First-principles data

- AlN(0001), with OH on three in four of the top Al atoms and H2O on the rest: PBEsol ΔSCF on r²SCAN+rVV10 geometries (remark: its lab check passed, but had no case like this; the slab has an unscreened polarization field; the surface is metastable, as it has a lower form) N 1s core-level binding energy of an interior atom about 5 Å below the surface (relative to vacuum, calibrated against one experimental peak) 401.90 eV
- Si-I, Tc$_{i}$, charge -1, spin 1, about Td symmetry, nucleus: Si with 4 Si at 2.31 to 2.36 Å, 4.77 Å from the atom with the most spin, mean of 4 alike: DD-PBE0 on HSE06 geometries (remark: sensitive to the k-mesh; the isotropic part lacks core polarization) ²⁹Si a$_{iso}$ 5.49 MHz, axial component b of the ²⁹Si hyperfine tensor (A∥ = a + 2b) 0.14 MHz
- 1 ML H(fcc)/Ru(0001), C atom (in C11H24HfN3, which has no bond to the surface; bonded to 3 H and N; 7.1 Å above the adsorbate-free surface's top heavy atom; one of 5 alike) of reacted HfCp(NMe2)3 (turned into C11H24HfN3 (with H from the slab, with no bond to the surface)), coverage 0.99 per nm²: r²SCAN on r²SCAN+rVV10 geometries (remark: other products may be lower) net Bader charge of the carbon atom in the ground state 0.35 e, CLS_max − CLS_min for C 1s over like atoms (initial state) 0.31 eV
- am-InGaZnO$_4$, O atom (bonded to 1 In and 3 Zn; 2.83 Å from the defect) at an O vacancy holding two H (charge +2; as one H on metal and a hydroxyl; the missing O was bonded to 3 In; nearest metals In at 2.0 Å, In at 2.1 Å, In at 2.3 Å, Zn at 3.1 Å and In at 3.2 Å): LAK on r²SCAN geometries (remark: such values missed their lab check; a learned potential made the glass) ¹⁷O quadrupolar coupling constant C_Q -1.19 MHz
- the (111)[1-10] symmetric tilt grain boundary in rutile TiO2: DFT-PBEsol (remark: from thin grains and few k-points, so it can be tenths of an eV off; the two grains' band edges are offset, which narrows the gap; may depend on the cell's size) highest occupied level relative to the bulk VBM -0.13 eV, lowest empty level relative to the bottom of the bulk conduction band 0.08 eV
- amorphous indium gallium zinc oxide with an atomic ratio of In:Ga:Zn = 10:1:1, O atom (bonded to 3 In and 1 Ga; 3.32 Å from the defect) at interstitial H (charge -1; as H on metal; nearest metals In at 1.8 Å, In at 1.9 Å, Ga at 3.1 Å, Ga at 3.3 Å and In at 3.3 Å): HSE06 on r²SCAN geometries (remark: such values missed their lab check; a learned potential made the glass; usually not the lowest form at this charge; includes a lasting rearrangement of the glass) ¹⁷O quadrupolar coupling constant C_Q -2.54 MHz
- Si nitride Si-N scission by H$_3$PO$_4$ (Si(NHSiH$_3$)(OH)$_2$-NHSiH$_3$ cluster, aqueous phase), 3 further explicit waters, etchant at 1 mol/L, associative path: LC-ωPBE-D3(BJ)/SMD//B3LYP-D4 (remark: this method missed its lab check; ωB97M-V's Si-N barriers are far below those from measured etch rates) overall free-energy barrier ΔG‡ (25 °C, largest climb from the reactants or any earlier minimum) 42.9 kJ mol⁻¹, base-10 logarithm of the per-bond Eyring rate in s⁻¹ at 25 °C and an etchant concentration of 1 mol L⁻¹ 5.3
- isolated Ni⁰–Ga⁰ atom pair, lowest electronic state found, relative to the separate atoms: scalar-relativistic CCSD(T) (remark: not checked against measurements) energy relative to the separated atoms at R = 0.7 Å 434.6 eV, energy relative to the separated atoms at R = 0.8 Å 259.4 eV, energy relative to the separated atoms at R = 0.9 Å 155.8 eV, energy relative to the separated atoms at R = 1 Å 94.87 eV, energy relative to the separated atoms at R = 1.1 Å 57.30 eV, energy relative to the separated atoms at R = 1.2 Å 34.43 eV
- abstraction reaction TaCl$_5$ + SiCl$_3$ → TaCl$_4$ + SiCl$_4$ in the gas phase: PW6B95-D3(BJ)//ωB97X-D3(BJ) (remark: the same calculation in ωB97M-V missed its lab check on transition metals' reaction enthalpies; strong spin-orbit coupling is left out) enthalpy of reaction at 298 K -95.9 kJ mol⁻¹
- amorphous indium gallium zinc oxide with an atomic ratio of In:Ga:Zn = 5:1:6, In atom (bonded to 5 O; 2.63 Å from the defect) at interstitial H (charge -1; as a hydroxyl; nearest metals Zn at 2.5 Å, In at 2.6 Å, In at 2.6 Å, Ga at 2.7 Å and Zn at 2.9 Å): DFT-r2SCAN (remark: not checked against measurements; a learned potential made the glass; it may ionize in a larger cell; metals trap two of the electrons, and in HSE06 such forms are almost never as stable as charge +1; without the cell's charged background, about 0.2 eV higher per unit of positive charge; with the core hole its sign may differ) initial-state In 1s core-level binding energy shift relative to the In average in the defect-free film -0.33 eV, initial-state indium 1s core-electron binding energy minus that of the same atom without the defect 0.09 eV
- Ba-substituted perovskite SrTiO$_3$ (3 Ba on Sr sites per 4 formula units), lowest arrangement found, (111) film at 0% biaxial strain, space group Pm, pseudocubic axes a ≤ b ≤ c: PBEsol on r²SCAN+rVV10 geometries (remark: not checked against measurements; for one orientation of the dopants) average a-axis dynamical effective charge of barium 2.76 e, site-averaged b-axis Born effective charge of barium 2.79 e, average c-axis Born charge of barium 2.79 e, average a-axis dynamical effective charge of strontium 2.60 e, site-averaged b-axis Born effective charge of strontium 2.60 e, average c-axis Born charge of strontium 2.60 e
- gas-phase dissociative electron attachment e⁻ + ZrCl(NMe2) → Zr(NMe2) + Cl⁻: PBE0-D3(BJ)//ωB97X-D3(BJ) (remark: not checked against measurements; a ground state's spin is unsure) thermochemical threshold at 0 K 1.89 eV
- a-SiO$_2$ (4.1 OH/nm²), band of the antisymmetric deformation of CH3 bonded to C (2 modes per cell) at the reacting site after the step O-H* + Si(nPr)Cl3 → O-Si(nPr)Cl2* + HCl, 1.5 nm² cell: rev-vdW-DF2 (remark: not checked against measurements; one small patch, and a learned potential made the glass; the product may have lower forms) IR band intensity per simulation cell (electric field along the surface normal) 5.7 km/mol
- a free-standing (001) film of 6 cation layers cut from polar orthorhombic (Pca21) ZrO2, polar axis c, at -1.5% biaxial strain, bare, faces named by its polarization as cut: HSE06 on r²SCAN+rVV10 geometries (remark: not checked against measurements; the film left that phase as it relaxed, and what it became depends on the search; the k-mesh can miss a band edge) ionization energy (IE) of the surface toward which the polarization points 8.32 eV, VBM depth below the vacuum level of the negative polar face 8.31 eV, electron affinity of the positive polar surface 3.31 eV, electron affinity E$_{vac}$ − E$_C$ on the side with negative bound polarization charge 3.30 eV, calculated energy gap (counting any surface states) 5.01 eV
- Zr$_5$CuBi$_3$ (P6$_3$/mcm), r2SCAN structure: DFT-r2SCAN average Fermi velocity 3.97 ×10⁵ m/s
- the gas-phase reaction Al(CH3CH(CH2)CH3)2Cl → AlCl + CH3CH(CH3)CH2CH2CH(CH3)CH3: RPBE//PBE0-D3(BJ) (remark: not checked against measurements) reaction enthalpy at 298 K 70.5 kJ mol⁻¹
- a-In-Ga-O (cation ratio In:Ga = 1:1), O atom (bonded to 1 In and 2 Ga; 3.74 Å from the defect) (the lower in shift of 2 such) at interstitial H (charge +1; as a hydroxyl; nearest metals Ga at 2.3 Å, Ga at 2.3 Å, Ga at 2.5 Å, Ga at 2.9 Å and In at 3.2 Å): DFT-r2SCAN (remark: not checked against measurements; a learned potential made the glass; without the cell's charged background, about 0.2 eV higher per unit of positive charge; with the core hole its sign may differ) initial-state O 1s core-level binding energy shift relative to the O average in the defect-free film -0.04 eV, initial-state oxygen 1s core-electron binding energy minus that of the same atom without the defect 0.03 eV
- amorphous Ga-Zn oxide (Ga:Zn = 1:5), Zn atom (bonded to 4 O; 3.99 Å from the defect) at an O vacancy (charge +2; the missing O was bonded to 4 Zn; nearest metals Zn at 2.3 Å, Zn at 2.7 Å, Zn at 2.8 Å, Zn at 3.4 Å and Zn at 3.7 Å): HSE06 on r²SCAN geometries (remark: such values missed their lab check; a learned potential made the glass; the sign means little, as η is near 1) ⁶⁷Zn quadrupolar coupling constant C_Q -17.4 MHz
- HfO$_2$($\bar{1}$11) (monoclinic, hydroxylated, 2.3 terminal OH nm⁻² + 2.3 bridging OH nm⁻²), Si atom (in Cl5Si2; bonded to 3 Cl and Si) of the adsorbed product of the step O-H* + Si2Cl6 → O-Si(SiCl3)Cl2* + HCl (SiCl3 = trichlorosilyl), coverage 0.76 per nm²: HSE06 ΔSCF on r²SCAN+rVV10 geometries (remark: its lab check passed, but had no case like this; the product may have lower forms) Si 2p3/2 core ionization energy (relative to the vacuum level of the surface with no adsorbate, calibrated using one experimental peak) 106.90 eV
- TiAs2 (Pnnm), r2SCAN structure, axes c < a < b: HSE06 + Boltzmann transport with a constant mean free path (remark: not checked against measurements) [ρ(B) − ρ(0)]/ρ(0) (orbital, B ⊥ J, mean of three axes, Bλ = 100 T nm) 3.1 %, [ρ(B) − ρ(0)]/ρ(0) (orbital, B ⊥ J, mean of three axes, Bλ = 1000 T nm) 84 %, orbital magnetoresistance with field parallel to current (average of three axes, B times mean free path = 100 T nm) 1.1 %, orbital magnetoresistance with field parallel to current (average of three axes, B times mean free path = 1000 T nm) 15 %
- am-Ga$_2$O$_3$, Ga atom (bonded to 4 O; 3.79 Å from the defect) at an O vacancy (charge 0; the missing O was bonded to 3 Ga; nearest metals Ga at 1.4 Å, Ga at 1.5 Å, Ga at 2.3 Å, Ga at 3.2 Å and Ga at 3.6 Å): DFT-r2SCAN (remark: such values missed their lab check; a learned potential made the glass) C_Q (e²qQ/h) of ⁷¹Ga 18.6 MHz, η$_Q$ 0.50
- Mo$_2$Cl$_{10}$(s) → Mo$_2$Cl$_{10}$(g), molecular crystal, space group C2/m, 3 formula units per primitive cell: r²SCAN+rVV10//rev-vdW-DF2 (remark: the same calculation in rev-vdW-DF2 missed its lab check on differences between like compounds; the crystal's electronic state is unsure) energy of sublimation in the static-lattice approximation 132.2 kJ mol⁻¹, enthalpy of sublimation at 298 K 127.4 kJ mol⁻¹
- Ta substituting for one Ru atom at a depth of 2.2 Å in Ru/Si-terminated RuSi(110) (CsCl structure): rev-vdW-DF2 signed vertical distance of Ta above the clean slab's top atoms -1.83 Å, Δr(Ta) relative to the lattice site 0.38 Å, nearest-neighbor Ta–Ru distance 2.51 Å, nearest-neighbor Ta–Si distance 2.67 Å, partial charge on Ta from Bader analysis 1.10 e, Δr$_{max}$ (host atoms) 0.46 Å
- N_O in amorphous In-Ga-Zn-O (In:Ga:Zn = 1:1:4), at an O site originally bonded to Ga at 1.82 Å, Zn at 1.89 Å, Zn at 1.92 Å, Fermi level at the conduction band minimum, against ½N2 and ½O2: DD-PBE0 (remark: a learned potential made the glass; not checked against measurements, and a related check on crystals missed; one site in one model) E^f (q = +1) 6.57 eV, E^f (q = -1) 4.17 eV
- amorphous Al2O3 with 7.2 OH per nm², surface O atom (bonded to H and Al, and to Al of the adsorbate; 0.1 Å below the adsorbate-free surface's top heavy atom) beside intact adsorbed AlCl3, coverage 0.90 per nm²: HSE06 ΔSCF on r²SCAN+rVV10 geometries (remark: its lab check passed, but had no case like this; one small patch, and a learned potential made the glass; the surface is metastable, as it has a lower form; a bond of the surface opens) O 1s core ionization energy (relative to the vacuum level of the surface with no adsorbate, calibrated using one experimental peak) 538.37 eV, O 1s CLS relative to the substrate component 2.37 eV
- gas-phase reaction MoH2(EtCp)2 → MoH(EtCp)2 + H: rev-vdW-DF2//PBE0-D3(BJ) (remark: not checked against measurements) reaction enthalpy at 298 K 294.4 kJ mol⁻¹
- hydrogen-passivated silicon (110) surface outside the reaction site, reaction BH3(g) → BH2* + H* (dissociative adsorption) at two bonded surface atoms (bare Ge and bare Ge), 1.25 nm² cell: HSE06-D3(BJ)//r²SCAN+rVV10 with a ωB97M-V cluster correction (remark: r2SCAN+rVV10 missed its lab check on barriers) surface reaction barrier from the adsorbed reactant, E$_{act}$ 0.01 eV, E$_{TS}$ relative to separated reactants -1.11 eV, reverse barrier height E$_b$,rev 0.38 eV
- ZrN (Fm-3m), dissolved Na, rich limits set by the pure elements or spontaneous vacancies, ignoring other compounds: RPBE on r²SCAN geometries (remark: the same calculation in r2SCAN missed its lab check) Q (V_Zr mechanism, equilibrium, Zr-rich, from the most stable site) 5.59 eV, equilibrium E$_a$ for Zr-vacancy-assisted diffusion from the ground-state site, N-rich 3.62 eV
- gaseous Ru(cyclo[C(C(CH3)2)CHCHC(CH3)CHCH])(chd), chd: 1,3-cyclohexadiene: ωB97M-V//ωB97X-D3(BJ) spin multiplicity of the ground state 2
- reaction MoF* → Mo* + F* on Mo(110) precovered with 10.7 F per nm², 1.12 nm² cell: optB88-vdW//rev-vdW-DF2 (remark: the same calculation in rev-vdW-DF2 missed its lab check on clean surfaces' barriers; the layer rearranges into a higher form than its reference, and a lower one may exist; the layer has a lower arrangement that the search missed; the saddle has no imaginary mode on a rigid slab) intrinsic activation energy of the surface step, from the adsorbed reactant 0.44 eV, reverse activation energy relative to the separately adsorbed products 0.31 eV
- Si dangling bond with two C back-bonds and one N back-bond near the nitridated SiO$_2$/4H-SiC(11$\bar{2}$0) interface, 0.6 Å into the 4H-SiC from interface 1, total charge +1, reaction: Si-H + H in a bond of the channel → bare Si + H2: DFT-HSE06 (remark: one path at one site in one model; the bonds that change differ from those named; this method missed its lab check) forward activation energy 0.82 eV, back-reaction barrier, E$_b$,rev 1.00 eV, ΔE = E$_{final}$ − E$_{initial}$ -0.18 eV
- RuAl(110) (clean surface), Cl atom (bonded to Al) of intact adsorbed AlCl3, coverage 1.00 per nm²: PBEsol ΔSCF on r²SCAN+rVV10 geometries (remark: not checked against measurements; at best metastable, as a reacted form is lower) ΔE$_B$(Cl 2p3/2) relative to Al-bonded Cl in AlCl$_3$ gas with the surface's pre-adsorption work function added -3.08 eV